- CaGaN(110) slab (No. 129): r2SCAN+rVV10 surface energy σ 0.8 J m-2
- YMoN2 (No. 62): PBEsol calculated density 7.56 g/cm3, energy relative to the most stable decomposition products -81 meV/atom, DOS at EF 0.12 per eV per atom
- CsCl-type ruthenium monosilicide(100) slab: r2SCAN+rVV10 workfunction 4.7 eV
- TcRu (No. 187): r2SCAN formation energy per atom -0.1 eV per atom